Calculated properties

We ran PBE+D3(BJ) on MoSSe in Cm (biaxial ε_∥ = +0.5%, (100) plane) and found that its lattice constant a is 25.45 Å, its lattice constant b is 3.228 Å, its lattice constant c is 5.586 Å, its density is 6.139 g/cm³, its mean distance to the nearest neighbour is 2.444 Å and its shortest distance from S to its first shell of neighbours is 2.395 Å.

When AlGa₅P₄As₂ in Cm (biaxial ε_∥ = -1.5%, (100) plane) is calculated with DFT-PBEsol, the lattice constant a is 17.19 Å, the lattice constant b is 3.841 Å, the lattice constant c is 7.686 Å, the density is 4.360 g/cm³, the mean distance to the nearest neighbour is 2.359 Å and the shortest distance from As to its first shell of neighbours is 2.414 Å.

We ran rev-vdW-DF2 on SnMgTe2 in P-6m2 and found that its lattice constant a is 4.535 Å, its lattice constant c is 17.83 Å, its density is 4.166 g/cm³, its mean distance to the nearest neighbour is 2.850 Å, its shortest distance from Mg to its first shell of neighbours is 2.698 Å and its longest distance from Mg to its first shell of neighbours is 2.985 Å.

We ran DFT-PBEsol on Nb₂Hf₃Ti₂C₇ in Imm2 (biaxial ε_∥ = +1.5%, (001) plane) and found that its lattice constant a is 3.214 Å, its lattice constant b is 4.549 Å, its lattice constant c is 21.95 Å, its density is 9.325 g/cm³, its mean distance to the nearest neighbour is 2.230 Å and its shortest distance from C to its first shell of neighbours is 2.176 Å.

We ran DFT-PBEsol on Mg3MnO4 in Pm-3m and found that its lattice constant a is 4.262 Å, its density is 4.114 g/cm³, its mean distance to the nearest neighbour is 2.131 Å, its shortest distance from Mg to its first shell of neighbours is 2.131 Å and its longest distance from Mg to its first shell of neighbours is 2.131 Å.

When Li7TaO6 in R3 (+1.5% uniaxial strain along [0001]) is calculated with DFT (LDA), the lattice constant a is 5.412 Å, the lattice constant c is 14.61 Å, the density is 4.376 g/cm³, the mean distance to the nearest neighbour is 1.886 Å, the shortest distance from Li to its first shell of neighbours is 1.826 Å and the longest distance from Li to its first shell of neighbours is 2.050 Å.

We ran DFT-PBEsol on ordered Hf₀.₇₅Ti₀.₂₅N in P2₁/m and found that its lattice constant a is 6.257 Å, its lattice constant b is 3.139 Å, its lattice constant c is 8.873 Å, its density is 12.18 g/cm³, its mean distance to the nearest neighbour is 2.179 Å and its β of the conventional cell is 90.15 °.

We ran DFT-PBE on Sn3GeO8 in Immm and found that its lattice constant a is 6.313 Å, its lattice constant b is 6.713 Å, its lattice constant c is 6.730 Å, its density is 6.483 g/cm³, its mean distance to the nearest neighbour is 1.991 Å and its shortest distance from Sn to its first shell of neighbours is 2.036 Å.